DFT results

Task: estimate the r²SCAN result for YSc5N6 [Pmmm, orthorhombic] (under biaxial strain of +1.6% in the (001) plane, other dimensions fixed).
Answer: mean distance to the nearest neighbour 2.282 Å, shortest distance from Y to its first shell of neighbours 2.332 Å and longest distance from Y to its first shell of neighbours 2.384 Å

Task: estimate the GGA-PBEsol result for Ti3ZrO8 [I-42m] (on the lattice of Hf3ZrO8).
Answer: mean distance to the nearest neighbour 1.937 Å and mean distance from the Ti site to its 4 nearest neighbours 1.934 Å